Computed values

Within OFR2, Cs2TeCl4Br2 [I4/mmm, #139] is found to have a hole mass (harmonic mean over directions) of 1.445 m_e. Within DFT-PBEsol, ordered TaPtAl0.5In0.5 [P-4m2, #115] is found to have an energy of formation of -0.52 eV per atom. Ag2CdGeSeTe3 [Aem2, #39] (Cm ordering, 42% unlike pairs) was studied in PET-OMat-S (machine-learned potential), where its volume equals 31.7 Å³ per atom. C3H9ClPb [P21/m, #11] was studied in HSE06+D3, where its computed band gap equals 5.13 eV.